Computed values

Compound & Space group & Case & Functional & Result \\
\hline
CdMgTe2 & R3m, #160 & - & PW91 & volume 35.6 Å³/atom \\
WMo & Cmmm, #65 & - & RPBE & enthalpy of formation 0.00 eV/atom \\
VTiC2 & P-6m2, #187 & - & PBEsol & electronic DOS in a window of about ±0.2 eV centered on the Fermi energy 0.351 states/eV per atom; average v_F 4.274 10⁵ m/s \\
Ti2CO & R-3m, #166 & under biaxial strain of +2% in the (11-20) plane, other dimensions fixed & PBEsol & electronic DOS in a window of about ±0.2 eV centered on the Fermi energy 0.434 states/eV per atom; average of the two in-plane principal stresses (tension taken as positive) 10.43 GPa \\